Calculated properties

Formula; Case; Method; Remark; Result
a free-standing (001) film of 6 cation layers cut from tetragonal (P42/nmc) HfO2; indexed on a 3.6 × 3.6 × 5.2 Å cell, 2×1 cell, bare; r2SCAN+rVV10; "not checked against measurements; it may have no barrier to the lower form; only metastable"; "average bond length of 2-fold coordinated surface O 2.01 angstrom; Bader partial charge averaged over surface oxygen atoms bridging 2 cations -1.27 e; average bond length of 3-fold coordinated surface O 2.10 angstrom; Bader partial charge averaged over surface oxygen atoms bridging 3 cations -1.32 e"
a free-standing (110) film of 3 cation layers cut from tetragonal (P42/nmc) Hf0.5Zr0.5O2; indexed on a 3.6 × 3.6 × 5.2 Å cell, Hf and Zr in alternate planes, bare; r2SCAN+rVV10; "not checked against measurements; the film left that phase as it relaxed, and what it became depends on the search"; "average bond length of 2-fold coordinated surface O 2.02 angstrom; Bader partial charge averaged over surface oxygen atoms bridging 2 cations -1.27 e; average bond length of 3-fold coordinated surface O 2.10 angstrom; Bader partial charge averaged over surface oxygen atoms bridging 3 cations -1.32 e"
M-phase (P21/c) ZrO₂ (011) film with 3 layers of metal ions and vacuum on both sides; bare; r2SCAN+rVV10; not checked against measurements; "mean bond length of oxygen with 2 cation neighbours on the face of lower vacuum level E_vac 2.00 angstrom; Bader charge averaged over O sites bound to 2 cations on the face of lower vacuum level -1.25 e; mean bond length of oxygen with 3 cation neighbours on the face of lower vacuum level E_vac 2.17 angstrom; Bader charge averaged over O sites bound to 3 cations on the face of lower vacuum level -1.33 e"